Simulation summary

Calculations on a (100) slab of tetragonal HfO2 (film 5.3 angstroms in thickness) with GLLB-SC (remark: doubtful: the cell's symmetry or starting geometry may have kept it from a lower structure) yield a computed band gap of 5.57 eV. Experiment gives bulk HfO2 (monoclinic, P21/c) a band gap of 5.8 eV.
With sX-LDA, we obtain for the mercury selenide HgSe (Pmn21, orthorhombic) a computed band gap of 0.53 eV. Experiment gives HgSe (F-43m) a band gap of 0.0 eV (zero-gap material).